First-principles data

Formula; System; Functional; Remark; Result
N dangling bond (back-bonded to two Si) near the nitrided SiO₂/Si(001) interface; 1.9 Å into the amorphous SiO2 from interface 2, total charge +1, reaction: N-H → bare N + H in a nearby bond; HSE; "one path at one site in one model; a carrier stays in the bands, so the reacting atoms have another charge; not checked against measurements"; "activation barrier in the forward direction 3.90 eV; activation energy of the reverse reaction 0.78 eV; reaction energy, ΔE 3.13 eV"
a Si dangling bond (backed by three C) near the interface of SiO2 on the polar faces of 4H-SiC (model 3); 0.6 Å into the 4H-SiC from interface 1, the Si face, (0001), of 4H-SiC against SiO2, total charge 0, reaction: Si• + H2 → Si-H + H; LC-ωPBE; "one path at one site in one model; the released atom ends up bonded, not free; the reactants have a lower arrangement; the same calculation in HSE06 missed its lab check"; "activation barrier in the forward direction 0.65 eV; reaction energy, ΔE -2.09 eV"